Calculated properties

| Compound | Space group | Method | Result |
|---|---|---|---|
| cubic perovskite CsCdF3 | Pm-3m | r2SCAN meta-GGA | c_V(298 K) 0.382 J g⁻¹ K⁻¹ |
| half-Heusler ThNiSn | - | HSE06 + SOC | intrinsic electrical conductivity divided by the relaxation time at 300 K 0.091 ×10¹⁸ per Ω m s; intrinsic electrical conductivity divided by the relaxation time at 600 K 1.6 ×10¹⁸ per Ω m s; intrinsic electrical conductivity divided by the relaxation time at 900 K 5.3 ×10¹⁸ per Ω m s |